gaseous NiF(dmamp), name: (1-dimethylamino-2-methyl-2-propoxo)fluoronickel by ωB97M-V//ωB97X-D3(BJ) (remark: not checked against measurements) -> ionization energy (adiabatic) 8.38 eV, EA_adiab 0.83 eV, vertical electron detachment energy of the anion 1.16 eV